Computed values

Cl substituting for Si at the (131) twin boundary in C54 TiSi2 (substituting for Si 1.5 Å from the boundary plane, one solute atom per 0.73 nm², with a the shortest axis and c the longest) was studied in r²SCAN (remark: not checked against measurements), where its energy change on moving the solute from a substitutional site in bulk TiSi2 to the segregation site equals -0.26 eV.